## 4H-carborundum, pair made of a vanadium atom occupying a Si lattice site and a H interstitial, 4H polytype, charge -1, spin 1/2, on the hexagonal site of Si, about Cs symmetry, nucleus: V with 1 H at 1.66 Å and 4 C at 1.97 to 2.07 Å, part of the defect and with the most spin
PBEsol on HSE06 geometries results
remark: not checked against measurements; a mean over unlike nuclei or directions; the sign means little, as η is near 1
⁵¹V quadrupolar coupling constant: 9.10 MHz

## bixbyite diindium trioxide, point defect Si(O), charge state +4, Si relaxed off-center, resembling an interstitial–vacancy pair, free-carrier scattering neglected
HSE06 (partly with r²SCAN force constants) + T-matrix and Boltzmann transport results
remark: the same calculation in r2SCAN missed its lab check on dopants that give free carriers; the defect's scattering is probably a little low
lattice thermal conductivity κ_L (300 K, 1e17 defects/cm³): 12.7 W m-1 K-1
phononic thermal conductivity at room temperature with 1 × 10¹⁸ defects per cubic centimeter: 12.5 W m-1 K-1
lattice thermal conductivity at room temperature for a defect concentration of 1 × 10¹⁹ cm⁻³: 10.8 W m-1 K-1
κ_L at room temperature with 1 × 10²⁰ defects/cm³: 6.43 W m-1 K-1

## InAlP₂, P-4m2 phase, with 3.12% of P replaced by Se (6.8 × 10^20 cm^-3), non-SOC calculation, ordered alloy host at its undoped r2SCAN lattice constants, periodic neutral impurity array
LAK on r²SCAN geometries results
remark: not checked against measurements
relative band velocity at E_F (doped/undoped, with the dopant-array band-folding correction): 1
spectral weight of the unfolded band at the Fermi surface: 88 %
contribution of selenium orbitals to the band on the Fermi surface (FS): 3.2 %
percentage contribution of the replaced atom to the undoped band at the Fermi level: 1.2 %

## cubic boron monoarsenide, nearest-neighbor As(B)–Si(B) pair, minimum-energy configuration at every charge state
DD-r²SCAN results
remark: not checked against measurements
P_min (q = 0), lowest principal value of the elastic dipole tensor P_ij (P > 0 for expansion): 20.1 eV
intermediate eigenvalue of the elastic dipole tensor in charge state 0 (positive for lattice expansion): 29.0 eV
largest principal value of the elastic dipole tensor in charge state 0 (positive for lattice expansion): 33.5 eV

## all-amorphous Al₂O₃-on-In₃GaZn₂O₈ stack, Al atom (bonded to 4 O at 1.73 to 1.85 Å; 2.1 Å from the defect's centre; 5.1 Å into the amorphous Al2O3 from the interface) at an O vacancy (charge +2; 5.2 Å into the amorphous Al2O3 from the interface) in a stack
PBEsol ΔSCF on HSE06 geometries results
remark: atoms' shifts narrowly missed their lab check; one small model of the interface; includes a wider rearrangement of the stack; the frozen core made Al's shifts 12% off in test molecules
final-state term in ΔE_B(Al 2p), taking the interior mean of the defect-free amorphous Al₂O₃ as zero: 0.10 eV

## In-Ga-Zn oxide (amorphous, 2:3:1 metal atomic ratio), Zn atom (bonded to 5 O; 3.98 Å from the defect) at an O vacancy (charge 0; the missing O was bonded to 2 In, 1 Ga and 1 Zn; nearest metals Zn at 1.6 Å, Ga at 1.7 Å, In at 2.4 Å, In at 2.6 Å and In at 3.5 Å)
LAK on r²SCAN geometries results
remark: such values missed their lab check; a learned potential made the glass
nuclear quadrupole coupling constant C_Q of ⁶⁷Zn: 38.2 MHz

## proton-transfer transition state of the gas-phase ligand exchange HfI₄ + HN(CH₃)₂ → Hf(N(CH₃)₂)I3 + HI, singlet PES
ωB97X-D3(BJ) results
modulus of the imaginary frequency ω‡: 88 cm⁻¹
sum of Hirshfeld charges on the atoms of the first reactant: -0.03 e

## BPSG with an atomic ratio B:P:Si = 3:2:14 (modeled as Si₂₈B₆P₄O₇₅), reaction Si-O + H2S → Si-SH + H-O of one molecule with one Si-O bond, for one representative 1.62 Å Si–O bond, attacked Si coordinated by 4 O, leaving O by 2 Si, Si–O–Si angle 143°
rev-vdW-DF2 on r²SCAN+rVV10 geometries results
remark: the same calculation in r2SCAN+rVV10 missed its lab check on reaction energies; the glass is a bond-switching model
reaction energy relative to the gas-phase molecule and the pristine glass (negative = exothermic): 1.64 eV